Calculated properties

According to DFT-r2SCAN, the 197Au Mössbauer spectrum of SrAuGa3 [Cmcm] has a quadrupolar splitting for Au of 1.29 mm/s, an electric field gradient Vzz at Au of 12.1 ×10²¹ V/m² and an EFG asymmetry parameter η at the Au site of 0.15. According to DFT-r2SCAN, the 197Au Mössbauer effect in Au2Pd6Ca [#136] has a quadrupolar splitting for Au of -0.88 mm/s, an electric field gradient Vzz at Au of -8.15 ×10²¹ V/m² and an EFG asymmetry parameter η at the Au site of 0.30. According to DFT-r2SCAN, the 197Au Mössbauer spectrum of Ti6AuC4 [Cmcm] has a quadrupolar splitting for Au of 2.81 mm/s, an electric field gradient Vzz at Au of 24.9 ×10²¹ V/m² and an EFG asymmetry parameter η at the Au site of 0.62. At the DFT-r2SCAN level, the 193Ir Mössbauer effect in Sn8IrCa2 [#123] shows a quadrupolar splitting for Ir of 0.79 mm/s, an electric field gradient Vzz at Ir of 5.13 ×10²¹ V/m² and an EFG asymmetry parameter η at the Ir site of 0.00. According to DFT-r2SCAN, the 197Au Mössbauer effect in Ga7Au2Y3 [#65] has a quadrupolar splitting for Au of -0.58 mm/s, an electric field gradient Vzz at Au of -5.09 ×10²¹ V/m² and an EFG asymmetry parameter η at the Au site of 0.69. According to DFT-r2SCAN, the 193Ir Mössbauer effect in Ir4ScY [#216] has a quadrupolar splitting for Ir of -3.42 mm/s, an electric field gradient Vzz at Ir of -22.2 ×10²¹ V/m² and an EFG asymmetry parameter η at the Ir site of 0.00. At the DFT-r2SCAN level, the 193Ir Mössbauer effect in IrLa6Ge2 [#189] shows a quadrupolar splitting for Ir of 1.44 mm/s, an electric field gradient Vzz at Ir of 9.33 ×10²¹ V/m² and an EFG asymmetry parameter η at the Ir site of 0.00. According to DFT-r2SCAN, the 197Au Mössbauer effect in InAu4Mg3 [#123] has a quadrupolar splitting for Au of 0.14 mm/s, an electric field gradient Vzz at Au of 1.34 ×10²¹ V/m² and an EFG asymmetry parameter η at the Au site of 0.27. At the r²SCAN+rVV10 level, the 193Ir Mössbauer effect in GaIrCaBa [#160] shows a quadrupolar splitting for Ir of 2.90 mm/s, an electric field gradient Vzz at Ir of 18.8 ×10²¹ V/m² and an EFG asymmetry parameter η at the Ir site of 0.00. According to DFT-r2SCAN, the 193Ir Mössbauer effect in IrBa2F8 [#12] has a quadrupolar splitting for Ir of -6.35 mm/s, an electric field gradient Vzz at Ir of -38.9 ×10²¹ V/m² and an EFG asymmetry parameter η at the Ir site of 0.61. At the DFT-r2SCAN level, the 193Ir Mössbauer effect in In5Ir [#51] shows a quadrupolar splitting for Ir of -1.21 mm/s, an electric field gradient Vzz at Ir of -7.40 ×10²¹ V/m² and an EFG asymmetry parameter η at the Ir site of 0.61. At the DFT-r2SCAN level, the 193Ir Mössbauer spectrum of Zr2MnIr [P4/mmm] shows a quadrupolar splitting for Ir of -1.24 mm/s, an electric field gradient Vzz at Ir of -8.06 ×10²¹ V/m² and an EFG asymmetry parameter η at the Ir site of 0.00. According to DFT-r2SCAN, the 197Au Mössbauer effect in AuNaCs [#139] has a quadrupolar splitting for Au of -0.35 mm/s, an electric field gradient Vzz at Au of -3.33 ×10²¹ V/m² and an EFG asymmetry parameter η at the Au site of 0.00. At the DFT-r2SCAN level, the 193Ir Mössbauer spectrum of CoIrZnGa [F-43m] shows a quadrupolar splitting for Ir of 0.05 mm/s, an electric field gradient Vzz at Ir of 0.34 ×10²¹ V/m² and an EFG asymmetry parameter η at the Ir site of 0.00. At the DFT-r2SCAN level, the 197Au Mössbauer spectrum of Hf2TiAu [P4/mmm] shows a quadrupolar splitting for Au of -2.01 mm/s, an electric field gradient Vzz at Au of -19.0 ×10²¹ V/m² and an EFG asymmetry parameter η at the Au site of 0.00. At the r²SCAN+rVV10 level, the 197Au Mössbauer effect in Au2ZnI4 [#121] shows a quadrupolar splitting for Au of -0.13 mm/s, an electric field gradient Vzz at Au of -1.23 ×10²¹ V/m² and an EFG asymmetry parameter η at the Au site of 0.00. According to DFT-r2SCAN, the 197Au Mössbauer effect in Au2AgNb [#123] has a quadrupolar splitting for Au of -0.40 mm/s, an electric field gradient Vzz at Au of -3.81 ×10²¹ V/m² and an EFG asymmetry parameter η at the Au site of 0.00. According to r²SCAN+rVV10, the 197Au Mössbauer effect in AuAgCl2 [#12] has a quadrupolar splitting for Au of -3.89 mm/s, an electric field gradient Vzz at Au of -36.6 ×10²¹ V/m² and an EFG asymmetry parameter η at the Au site of 0.06. According to DFT-r2SCAN, the 193Ir Mössbauer spectrum of Y2IrP [Amm2] has a quadrupolar splitting for Ir of 4.50 mm/s, an electric field gradient Vzz at Ir of 29.1 ×10²¹ V/m² and an EFG asymmetry parameter η at the Ir site of 0.14. According to r²SCAN+rVV10, the 197Au Mössbauer effect in Au2CeCl6 [#15] has a quadrupolar splitting for Au of -3.17 mm/s, an electric field gradient Vzz at Au of -29.4 ×10²¹ V/m² and an EFG asymmetry parameter η at the Au site of 0.34. At the DFT-r2SCAN level, the 193Ir Mössbauer effect in Pt4IrRh3 [#12] shows a quadrupolar splitting for Ir of 0.18 mm/s, an electric field gradient Vzz at Ir of 1.11 ×10²¹ V/m² and an EFG asymmetry parameter η at the Ir site of 0.56. According to DFT-r2SCAN, the 197Au Mössbauer effect in AuSiP [#160] has a quadrupolar splitting for Au of -6.50 mm/s, an electric field gradient Vzz at Au of -61.3 ×10²¹ V/m² and an EFG asymmetry parameter η at the Au site of 0.00. According to DFT-r2SCAN, the 197Au Mössbauer effect in ZnAu2La2 [#127] has a quadrupolar splitting for Au of 2.36 mm/s, an electric field gradient Vzz at Au of 22.2 ×10²¹ V/m² and an EFG asymmetry parameter η at the Au site of 0.17. At the DFT-r2SCAN level, the 193Ir Mössbauer spectrum of Ca2MgIr2Al [Ibam] shows a quadrupolar splitting for Ir of 0.46 mm/s, an electric field gradient Vzz at Ir of 2.78 ×10²¹ V/m² and an EFG asymmetry parameter η at the Ir site of 0.65.